Computed values

PBE0-D3(BJ)/SMD//B3LYP-D4 gives the aqueous-phase hydrolysis of the Ge-Si linkage by water in the Ge(GeH3)(SiH3)(OH)-SiH3 cluster representing SiGe (+3 explicit H2O, pure H2O, direct, no adduct) (remark: this method missed its lab check; ωB97M-V's barriers for Ge and SiGe are far above those from measured etch rates) a ΔG‡ at 25 °C (maximum rise in G from the reactants or any prior minimum) of 161.6 kJ mol⁻¹ and a log10 of the reaction rate per bond in 1/s from the Eyring equation for pure water at 25 °C of -15.5. ωB97M-V/C-PCM//B3LYP-D4 predicts that the wet chemical oxidation of the Ge-Si bond in SiGe (cluster model Ge(SiH3)(OH)2-SiH3) by HO2⁻ in water (explicit solvation by 3 extra waters, 1 molar etchant, oxidation in more than one elementary step) (remark: this method missed its lab check; another path, with a much lower barrier, may be taken instead; ωB97M-V's barriers for Ge and SiGe are far above those from measured etch rates) has a ΔG‡ at 25 °C (maximum rise in G from the reactants or any prior minimum) of 40.7 kJ mol⁻¹ and a log10 of the per-bond transition state theory rate in s⁻¹ at 25 °C in 1 M etchant of 5.7. ωB97M-V/C-PCM//B3LYP-D4 gives the Si-N bond-breaking step in wet etching of hydrogen-rich nitride or polysilazane by aqueous OH⁻ (cluster model SiH(NH2)2-NHSiH3) (3 additional explicit H₂O, etchant at 1 mol L⁻¹, associative reaction path) (remark: this method missed its lab check; ωB97M-V's Si-N barriers are far below those from measured etch rates) a ΔG‡ at 25 °C (maximum rise in G from the reactants or any prior minimum) of 55.2 kJ mol⁻¹ and a log10 of the per-bond transition state theory rate in s⁻¹ at 25 °C in 1 M etchant of 3.1. LC-ωPBE-D3(BJ)/SMD//B3LYP-D4 gives the breaking of the Zr-O bond in a cluster model of ZrO2, ZrF3-OZr(OH)3, on reaction with H3PO4 in the aqueous phase (3 further explicit waters, etchant at 1 mol/L, a second alternative to the lowest path found, a path on which the metal first binds the new group) (remark: this method missed its lab check; the metal has fewer neighbors than in many solids, so may react far more easily than its film; the metal may hold too few waters; ωB97M-V's barriers on metals are below measured ones; forms with a further bridge, which can be much lower, were left out) a ΔG‡ at 25 °C (maximum rise in G from the reactants or any prior minimum) of 62.3 kJ mol⁻¹. r²SCAN-D4/SMD//B3LYP-D4 gives the aqueous cleavage of the Si-Si bond of Si(SiH3)(CH3)(OH)-SiH3 (a cluster model of silicon with carbon) by OH⁻ (3 additional explicit H₂O, etchant at 1 mol L⁻¹, associative reaction path) (remark: this method missed its lab check; B3LYP-D4 and ωB97M-V disagree, so the saddle may be misplaced) a ΔG‡ at 25 °C (maximum rise in G from the reactants or any prior minimum) of 64.7 kJ mol⁻¹ and a log10 of the per-bond transition state theory rate in s⁻¹ at 25 °C in 1 M etchant of 1.5. PBE0-D3(BJ)/SMD//B3LYP-D4 gives the aqueous reaction of HF with B(OH)2-OSi(OH)3 (a model cluster for borosilicate glass) that breaks the B–O bond (3 extra explicit H2O, [etchant] = 1 M, associative alternative to the lowest pathway found) (remark: this method missed its lab check) a ΔG‡ at 25 °C (maximum rise in G from the reactants or any prior minimum) of 47.3 kJ mol⁻¹. LC-ωPBE-D3(BJ)/SMD//B3LYP-D4 gives the Si–N bond-breaking reaction between H2PO4⁻ and a cluster mimicking silicon nitride (SiF3-N(SiH3)2) under aqueous conditions (3 additional explicit H₂O, etchant at 1 mol L⁻¹, associative reaction path) (remark: this method missed its lab check; another path, with a much lower barrier, may be taken instead; ωB97M-V's Si-N barriers are far below those from measured etch rates) a ΔG‡ at 25 °C (maximum rise in G from the reactants or any prior minimum) of 35.3 kJ mol⁻¹ and a log10 of the per-bond transition state theory rate in s⁻¹ at 25 °C in 1 M etchant of 6.6. ωB97M-V/SMD//B3LYP-D4 gives the aqueous oxidation of the Si-H bond of Si(GeH3)F2-H (a cluster model of SiGe) by peracetic acid (3 further explicit waters, etchant at 1 mol/L, multistep oxidation) (remark: this method missed its lab check) a ΔG‡ at 25 °C (maximum rise in G from the reactants or any prior minimum) of 75.5 kJ mol⁻¹, a log10 of the per-bond transition state theory rate in s⁻¹ at 25 °C in 1 M etchant of -0.4 and a log k_2 (Eyring, per bond, k_2 in M⁻¹ s⁻¹, 25 °C, infinite dilution) of -0.4. ωB97M-V/SMD//B3LYP-D4 predicts that aqueous-phase Si–H scission by OH⁻ in the SiH(SiH3)2-H cluster model of Si (2 additional explicit H₂O, etchant at 1 mol L⁻¹, associative reaction path) (remark: this method missed its lab check; rough, as its top isn't a saddle) has a ΔG‡ at 25 °C (maximum rise in G from the reactants or any prior minimum) of 62.2 kJ mol⁻¹, a log10 of the per-bond transition state theory rate in s⁻¹ at 25 °C in 1 M etchant of 1.9 and a log k_2 (Eyring, per bond, k_2 in M⁻¹ s⁻¹, 25 °C, infinite dilution) of 1.9. ωB97M-V/C-PCM//B3LYP-D4 gives the aqueous cleavage of the Ge-O bond of Ge(OH)3-OSiH3 (a cluster model of SiGe's oxide) by H2O2 (keeping its O-O bond) (3 extra explicit H2O, [etchant] = 1 M, associative alternative to the lowest pathway found) (remark: this method missed its lab check) a ΔG‡ at 25 °C (maximum rise in G from the reactants or any prior minimum) of 77.0 kJ mol⁻¹. r²SCAN-D4/SMD//B3LYP-D4 gives HF2⁻-mediated Si–O bond breaking with NH4⁺ participation in the SiO2 model compound Si(OSiH3)3-OH in water (3 more waters included explicitly, 1 mol dm⁻³ etchant with its components already associated, proceeds associatively, not by the lowest path found) (remark: this method missed its lab check) a ΔG‡ at 25 °C (maximum rise in G from the reactants or any prior minimum) of 53.2 kJ mol⁻¹. PBE0-D3(BJ)/SMD//B3LYP-D4 predicts that the aqueous cleavage of the Si-Ge bond of Si(OSiH3)2(GeH3)-GeH3 (a cluster model of SiGe under its native oxide) by water (+3 explicit H2O, pure H2O, direct, no adduct) (remark: this method missed its lab check; ωB97M-V's barriers for Ge and SiGe are far above those from measured etch rates) has a ΔG‡ at 25 °C (maximum rise in G from the reactants or any prior minimum) of 76.8 kJ mol⁻¹ and a log10 of the reaction rate per bond in 1/s from the Eyring equation for pure water at 25 °C of -0.7. ωB97M-V/SMD//B3LYP-D4 gives the aqueous-phase reaction of OH⁻ with Si(OH)3-SiH3 (Si cluster model) that breaks the Si-Si bond (2 additional explicit H₂O, etchant at 1 mol L⁻¹, associative reaction path) (remark: this method missed its lab check) a ΔG‡ at 25 °C (maximum rise in G from the reactants or any prior minimum) of 45.8 kJ mol⁻¹, a log10 of the per-bond transition state theory rate in s⁻¹ at 25 °C in 1 M etchant of 4.8 and a log k_2 (Eyring, per bond, k_2 in M⁻¹ s⁻¹, 25 °C, infinite dilution) of 9.2. ωB97M-V/SMD//B3LYP-D4 gives the aqueous cleavage of the Si-N bond of Si(NH2)2(OH)-NHSiH3 (a cluster model of silicon nitride) by NH3 (3 further explicit waters, etchant at 1 mol/L, associative path) (remark: this method missed its lab check; ωB97M-V's Si-N barriers are far below those from measured etch rates) a ΔG‡ at 25 °C (maximum rise in G from the reactants or any prior minimum) of 91.5 kJ mol⁻¹, a log10 of the per-bond transition state theory rate in s⁻¹ at 25 °C in 1 M etchant of -3.2 and a log k_2 (Eyring, per bond, k_2 in M⁻¹ s⁻¹, 25 °C, infinite dilution) of -3.2. ωB97M-V/C-PCM//B3LYP-D4 predicts that the aqueous cleavage of the Si-O bond of Si(C2H5)(OH)2-OSiH3 (a cluster model of a low-k film or a silane's monolayer) by water (helped by H3PO4) (3 extra explicit H2O, [etchant] = 1 M, associative alternative to the lowest pathway found) (remark: this method missed its lab check) has a ΔG‡ at 25 °C (maximum rise in G from the reactants or any prior minimum) of 107.9 kJ mol⁻¹. LC-ωPBE-D3(BJ)/SMD//B3LYP-D4 predicts that the wet-etch step in which aqueous OH⁻ breaks the Al-O bond of the Al2O3 cluster model Al(OH)F(H2O)-OAl(OH)2(H2O) (hydrolytic pathway, 1 M etchant, 3 added explicit waters) (remark: this method missed its lab check; the metal has fewer neighbors than in many solids, so may react far more easily than its film; the metal may hold too few waters; ωB97M-V's barriers on metals are below measured ones; forms with a further bridge, which can be much lower, were left out) has a ΔG‡ at 25 °C (maximum rise in G from the reactants or any prior minimum) of 31.2 kJ mol⁻¹ and a log10 of the per-bond transition state theory rate in s⁻¹ at 25 °C in 1 M etchant of 7.3.